A neutral W vacancy in WTiSi2 (Imm2) (32-atom cell) was studied in PBE, where its average outward movement of the atoms coordinating the defect site equals -0.075 Å and its maximum atomic displacement in the host lattice equals 0.194 Å. Neutral Si_C in Si₂CGe (R3m) (28-atom cell) was studied in PBEsol, where its average outward movement of the atoms coordinating the defect site equals 0.322 Å and its maximum atomic displacement in the host lattice equals 0.405 Å. Neutral Ti_Si in TiGeSi₂O₈ (Immm) (36-atom cell) was studied in r2SCAN, where its average outward movement of the atoms coordinating the defect site equals 0.121 Å and its maximum atomic displacement in the host lattice equals 0.156 Å. Within PBE, neutral Ti_W (site 2 of 4) in W₇Ti (P2/m) (32-atom cell) is found to have an average outward movement of the atoms coordinating the defect site of 0.014 Å and a maximum atomic displacement in the host lattice of 0.023 Å. A neutral O vacancy in Ge2CO2 (I-4m2) (under -0.5% of biaxial strain in the (001) plane (on the ordered crystal's own axes), 25-atom cell) was studied in PBE+D3(BJ), where its average outward movement of the atoms coordinating the defect site equals -0.114 Å and its maximum atomic displacement in the host lattice equals 0.115 Å. Neutral Ti_V in VTiO₃ (R3c) (40-atom cell) was studied in r2SCAN (remark: not the ground state), where its average outward movement of the atoms coordinating the defect site equals -0.031 Å and its maximum atomic displacement in the host lattice equals 0.040 Å. Neutral v_Cd in Zn₂CdMgO₄ (Pm) (32-atom cell) was studied in PBEsol, where its average outward movement of the atoms coordinating the defect site equals 0.112 Å and its maximum atomic displacement in the host lattice equals 0.439 Å. A neutral Ti vacancy in TiWC (P3m1) (27-atom cell) was studied in PBE, where its average outward movement of the atoms coordinating the defect site equals 0.070 Å and its maximum atomic displacement in the host lattice equals 0.075 Å. Neutral In_Ga in GaIn₂NAs₂ (P3m1) (24-atom cell) was studied in PBE, where its average outward movement of the atoms coordinating the defect site equals 0.148 Å and its maximum atomic displacement in the host lattice equals 0.148 Å. Within r2SCAN, neutral v_N in zincblende gallium nitride (F4̄3m) (32-atom cell) is found to have an average outward movement of the atoms coordinating the defect site of -0.047 Å and a maximum atomic displacement in the host lattice of 0.047 Å. Neutral In_Al (site 1 of 3) in Al₃In₂Sb₅ (P1) (30-atom cell) was studied in PBE, where its average outward movement of the atoms coordinating the defect site equals 0.128 Å and its maximum atomic displacement in the host lattice equals 0.146 Å. A neutral Se vacancy (site 1 of 6) in InGaSe2 (P3m1) (36-atom cell) was studied in r2SCAN+D3(BJ), where its average outward movement of the atoms coordinating the defect site equals -0.290 Å and its maximum atomic displacement in the host lattice equals 0.290 Å.